Calculated properties

Task: estimate the r2SCAN+rVV10 result for the reaction P-O + CH3OH → P-OCH3 + H-O of one molecule with one P-O bond in B/P co-doped amorphous silica (3 B and 2 P per 14 Si, Si28B6P4O75 supercell) (single bond site chosen for a low-lying transition state (P–O, 1.56 Å), P attacked with 4 O bonded, O leaving with 1 P and 1 Si bonded at 147° to the bond, molecule in place but unreacted) (remark: the glass is a bond-switching model).
Answer: r(P_attacked–O_leaving) 1.56 Å, separation between the P under attack and the incoming molecule's O 4.03 Å, distance between the O of the molecule and the transferred H 0.97 Å and distance of the transferred hydrogen atom from the leaving oxygen atom 5.63 Å

Q: What does a mean-field microkinetic model on optB88-vdW//rev-vdW-DF2 (worse than guessing on published processes) give for ABC-type thermal ALD of NiAl on Al/Ni-terminated NiAl(110) (A = Ni(Me-amd)2, B = Al(CH3)2Cl, C = H2) (doses: 10 Pa for 2 s then 100 Pa for 10 s then 100 Pa for 10 s, with 5 s purges, Me-amd: N,N'-dimethylacetamidinate) (remark: this model missed its lab check; growth from the precursor alone may be false; the precursor already loosens a ligand as it lands; the model has no sink for the precursor's carbon, so any that stays limits growth; unlimited, CVD-like growth from an endless supply of gas, off the film's composition, with solid C favoured)?
A: The net Ni GPC at 200 °C is 25 atoms/nm².

Task: estimate the transition-state theory on r2SCAN+rVV10 result for the reaction O-H* + ZrCl4 → O-ZrCl3* + HCl (first ligand exchange) on hydroxylated (0001) surface of hexagonal La2O3 with 10.0 OH groups per nm² (1.20 nm² surface cell) (remark: this method missed its lab check on barriers; a higher saddle may lie on the way; the products lie above the transition state).
Answer: log10 of the rate constant in s⁻¹ from an intermediate at 100 °C 2.0, log10 of the rate constant in s⁻¹ from an intermediate at 200 °C 4.5, log10 of the rate constant in s⁻¹ from an intermediate at 300 °C 6.0 and log10 of the rate constant in s⁻¹ from an intermediate at 400 °C 7.2

Q: What does PBEsol ΔSCF on r2SCAN+rVV10 geometries give for a surface Ti atom (bonded to 7 Si, and to N of the adsorbate; 0.1 Å below the adsorbate-free surface's top heavy atom) beside intact adsorbed NH on bare (001) surface of C54-TiSi2 (adsorbate coverage of 0.64 per nm²) (remark: its lab check passed, but had no case like this; the thin slab distorts; the surface is metastable, as it has a lower form; its calibration, in a metal, may not carry over)?
A: The Ti 2p3/2 binding energy (referenced to the Fermi level, calibrated to one measured line) is 453.73 eV.

Q: What does r2SCAN+rVV10 give for NaCl-type ZnO with Mn substituting 25% of the cations (stress-free, Zn36Mn12O48 SQS supercell, one configuration) (remark: this method missed its lab check; an electronic state is unsure; a structure has almost no gap, so the k-mesh may be too coarse)?
A: The energy referenced to the wurtzite polymorph is 99.2 meV per formula unit.

Q: What does DD-r2SCAN give for O-site C (C_O) in alpha-Al2O3 (spin magnetic moments of 1 and 0 μB in charge states +5 and +4, respectively, metastable in charge state +4) (remark: it has rearranged away from the named sites; one charge is never the lowest (negative U); the same atoms are lower as another defect; an unsure charge correction; such values missed their lab check)?
A: The emission linewidth at 0 K for electron capture by the +5 charge state is 0.88 eV.

Task: estimate the r2SCAN+rVV10//rev-vdW-DF2 result for the reaction Ir(C2H4)2(acac)(g) + 7 NH3(g) → Ir(s) + 7 HCN(g) + 2 CO(g) + 29/2 H2(g) (acac: acetylacetonate) (remark: this method missed its lab check, putting depositions too far uphill).
Answer: electronic reaction energy ΔEr 19.61 eV, Gibbs reaction energy at 200 °C, all gases at 1 bar each 6.32 eV, Gibbs reaction energy at 300 °C, all gases at 1 bar each 4.26 eV and Gibbs reaction energy at 400 °C, all gases at 1 bar each 2.16 eV

Q: What does G0W0@ωB97X-D3(BJ)//ωB97X-D3(BJ) give for gaseous GaCl2(NMe3) (name: dichloro(trimethylamine)gallium) (remark: not checked against measurements)?
A: The IE of occupied level 19, numbered from the top with degenerate levels merged is 23.9 eV, the IE of occupied level 20, numbered from the top with degenerate levels merged is 23.9 eV, the IE of occupied level 21, numbered from the top with degenerate levels merged is 24.0 eV, the IE of occupied level 22, numbered from the top with degenerate levels merged is 24.0 eV, the IE of occupied level 23, numbered from the top with degenerate levels merged is 24.2 eV and the IE of occupied level 24, numbered from the top with degenerate levels merged is 26.2 eV.

Q: What does r2SCAN ΔSCF give for a Zn atom (with a share of the trapped electrons; neighbours O at 2.05, 2.11, 2.11 and 2.33 Å; nearest metal Ga at 2.41 Å; 5.27 Å from the defect) at interstitial H (charge -1; as a hydroxyl; nearest metals Ga at 2.3 Å, In at 2.6 Å, In at 2.8 Å, In at 2.8 Å and Ga at 3.0 Å) in amorphous In-Ga-Zn oxide (In:Ga:Zn = 3:1:2) (remark: not checked against measurements; a learned potential made the glass; it may ionize in a larger cell; metals trap two of the electrons, and in HSE06 such forms are almost never as stable as charge +1; without the cell's charged background, about 0.2 eV higher per unit of positive charge)?
A: The ΔBE(Zn 2p) relative to the Zn mean in the defect-free film is -0.38 eV.

Task: estimate the DFT (r2SCAN) result for a periodically ordered alloy containing 1 B_In per 8 In lattice sites in InP (No. 216) (charge-neutral In7BP8 cell with F-43m symmetry, under [111] uniaxial tensile stress, remaining stresses zero) (remark: the structure may change to another form before the highest stress).
Answer: lateral strain in the [1-10] direction at 5.3% elongation -0.9 %, lateral strain in the [1-10] direction at 7.8% elongation -1.2 %, lateral strain in the [1-10] direction at 10.3% elongation -1.5 %, lateral strain in the [1-10] direction at 12.8% elongation -1.7 %, lateral strain in the [1-10] direction at 15.3% elongation -1.9 % and lateral strain in the [1-10] direction at 17.8% elongation -2.1 %

Q: What does DFT (r2SCAN) give for the 9 O atoms (those within 4 Å of the defect) at an O vacancy holding one H (charge +1; as H on metal; the missing O was bonded to 2 Ga and 1 Zn; nearest metals Zn at 1.9 Å, Ga at 2.0 Å, Ga at 2.5 Å, Ga at 3.1 Å and Ga at 3.2 Å) in non-crystalline Ga-Zn oxide of metal composition Ga:Zn = 2:1 (remark: not checked against measurements; a learned potential made the glass; without the cell's charged background, about 0.2 eV higher per unit of positive charge)?
A: The average initial-state O 1s core-level binding energy shift relative to the same atoms in the defect-free structure is 0.26 eV.

Task: estimate the rev-vdW-DF2//r2SCAN+rVV10 result for the reaction H2O(g) → O(surface) + H2(g) on originally adsorbate-free NiSi(010) (space group setting Pnma, shortest cell edge b) after an uptake of 21.3 O atoms/nm² (1.13 nm² surface cell) (remark: not checked against measurements; a rebuilt layer, which a real surface needn't reach; the starting surface has a lower form).
Answer: avg. reaction energy, zero to current coverage -1.41 eV